Simulation summary

We ran r²SCAN + spin-orbit coupling on electron carriers in SrCa3Hf4O12 (space group Pm, monoclinic) and found that its maximum power factor per unit relaxation time (PF/τ) at 300 K is 8.0 ×10¹⁰ W/(m K² s), its maximum power factor per unit relaxation time (PF/τ) at 600 K is 29 ×10¹⁰ W/(m K² s) and its maximum power factor per unit relaxation time (PF/τ) at 900 K is 52 ×10¹⁰ W/(m K² s).

When electrons in Mg2CdZnS4 (space group I-42m) is calculated with r²SCAN + spin-orbit coupling, the S at carrier concentration 1e+18 cm⁻³ and T = 300 K is -310 uV/K, the S at carrier concentration 1e+19 cm⁻³ and T = 300 K is -133 uV/K and the S at carrier concentration 1e+20 cm⁻³ and T = 300 K is -36 uV/K.

We ran r²SCAN+rVV10 on SrCa2Te3 (space group Immm, orthorhombic) (remark: without LO-TO splitting) and found that its highest phonon wavenumber at q = 0 (without LO–TO splitting) is 184 cm^-1.

We ran r²SCAN+rVV10 on In2BiSb (space group I-42d, tetragonal) and found that its √⟨u²⟩ per Cartesian component for In at 0 K is 0.046 Å, its √⟨u²⟩ per Cartesian component for Bi at 0 K is 0.039 Å and its √⟨u²⟩ per Cartesian component for Sb at 0 K is 0.042 Å.

We ran r2SCAN on Zn3BeO4 (space group I-42m) and found that its highest linear electro-optical (Pockels) coefficient is 2.26 pm/V, its largest product of the cubed refractive index and the Pockels coefficient is 17.3 pm/V and its highest n³r normalized by the relative permittivity in the field direction is 1.99 pm/V.

We ran r²SCAN+rVV10 and r²SCAN on MgGa2Te3Se (space group P1, triclinic) (remark: signs depend on the cell's orientation) and found that its piezoelectric coefficient d11 is -0.2 pC/N, its piezoelectric coefficient d12 is 0.3 pC/N, its piezoelectric coefficient d13 is -0.4 pC/N, its piezoelectric coefficient d14 is -2.6 pC/N, its piezoelectric coefficient d15 is -1.1 pC/N and its piezoelectric coefficient d16 is 0.5 pC/N.

We ran HSE06 + spin-orbit coupling on Bi3ScS6 (space group R-3, rhombohedral) and found that its Seebeck coefficient S (undoped, DOS scattering, 900 K) is -368 uV/K.

When NbO (niobium monoxide) (space group Pm-3m, cubic) is calculated with r2SCAN, the √⟨u²⟩ per Cartesian component for Nb at 0 K is 0.032 Å and the √⟨u²⟩ per Cartesian component for O at 0 K is 0.051 Å.

We ran HSE06 + spin-orbit coupling on electron carriers in langasite-type Ba3Zn3(TeO6)(PO4)2 and found that its maximum power factor per unit relaxation time (PF/τ) at 300 K is 2.9 ×10¹⁰ W/(m K² s), its maximum power factor per unit relaxation time (PF/τ) at 600 K is 7.7 ×10¹⁰ W/(m K² s) and its maximum power factor per unit relaxation time (PF/τ) at 900 K is 13 ×10¹⁰ W/(m K² s).

We ran r2SCAN on cubic perovskite ScRh3B and found that its plasma frequency ωp is 3.7 eV, its rms Fermi velocity √⟨v_F²⟩ is 0.33 ×10⁶ m/s, its N_↑(EF) + N_↓(EF) is 0.68 per eV per atom, its λe-ph is 0.32, its electron–phonon transport coupling constant λtr is 0.34 and its energy below which phonons contribute 50% of the transport coupling constant λtr is 16 meV.

We ran r2SCAN on Li2SrTa2O7 (space group I4/mmm) and found that its clamped-ion dielectric permittivity ε(∞) is 4.23, its ionic dielectric constant is 48.2, its RI is 2.06, its double refraction is 0.076, its sub-gap reflectivity R is 0.120 and its electronic polarizability is 17.5 Å³ per formula unit.

We ran PBEsol on HSE06 bands + spin-orbit coupling on electron carriers in Li2TaNbO6 (space group R3, rhombohedral) (remark: The mobility isn't shown to be converged with the carriers' mesh of wavevectors; The conductivity mass isn't shown to be converged with the carriers' mesh of wavevectors) and found that its drift mobility μd at T = 300 K is 6.9 cm2/V·s, its μw (300 K) is 85 cm2/V·s, its diffusion constant at 300 K is 0.18 cm²/s, its momentum relaxation time at 300 K is 6.8 fs, its acoustic phonon contribution to resistivity (to the nearest 5%) is 5 and its 300 K effective mass for conductivity calculations is 1.7 m_0.

We ran HSE06 + spin-orbit coupling on electrons in Li(H2SeO3)(HSeO3) (space group Pc) and found that its S at carrier concentration 1e+18 cm⁻³ and T = 600 K is -708 uV/K, its S at carrier concentration 1e+19 cm⁻³ and T = 600 K is -510 uV/K, its S at carrier concentration 1e+20 cm⁻³ and T = 600 K is -314 uV/K and its S at carrier concentration 1e+21 cm⁻³ and T = 600 K is -133 uV/K.

We ran r²SCAN + spin-orbit coupling on valence-band holes in ordered Mg0.5Zn0.5Se (space group Pmn21, orthorhombic) and found that its S at carrier concentration 1e+18 cm⁻³ and T = 900 K is 698 uV/K, its S at carrier concentration 1e+19 cm⁻³ and T = 900 K is 500 uV/K, its S at carrier concentration 1e+20 cm⁻³ and T = 900 K is 305 uV/K and its S at carrier concentration 1e+21 cm⁻³ and T = 900 K is 136 uV/K.

We ran r2SCAN on HfSnO4 (space group Cmmm, orthorhombic) (at 600 K) and found that its phonon frequency below which 50% of the heat is carried is 90 cm^-1 and its phonon frequency below which 90% of the heat is carried is 246 cm^-1.

When Ba2CaSe3 (space group P-3m1, trigonal) (at 300 K) is calculated with r²SCAN+rVV10, the κL is 3.9 W m⁻¹ K⁻¹, the lattice thermal conductivity without isotope scattering is 4.0 W m⁻¹ K⁻¹, the κL at 100 nm grain size is 2.8 W m⁻¹ K⁻¹, the phonon thermal diffusivity Dph is 3.2 mm²/s, the volumetric specific heat at constant volume is 1.24 MJ/(m³ K) and the heat-capacity-weighted anharmonic linewidth (% of frequency) is 1.2.